DFT results

Cs2KRhCl6 [Fm-3m]
functional: HSE
calculated Eg (direct): 3.447 eV

orthorhombic NaBiZr2O6 [Imm2, #44]
functional: MACE-MPA-0 (machine-learned potential)
enthalpy of formation: -2.69 eV atom⁻¹